With PBE, we obtain for Ga$_2$PdY in Cmmm a heat of formation of -0.74 eV atom⁻¹. Calculations on MnCa$_3$O$_4$ in C2/m (under biaxial strain of +1% in the (010) plane) with r2SCAN yield a calculated band gap of 2.13 eV.